According to r2SCAN+rVV10, a surface N atom (bonded to 3 Ga, and to Hf of the adsorbate; 0.2 Å above the adsorbate-free surface's top heavy atom) beside the adsorbed product of the step Hf(NMe2)4 → Hf(NMe2)3* + NMe2* on clean GaN(10-10) (at a coverage of 1.01/nm²) (remark: the product may have lower forms) has a shortest N-Ga bond distance of 2.01 angstrom, a maximum N–Ga bond length of 2.08 angstrom and a surface–adsorbate N–Hf bond length of 2.14 angstrom.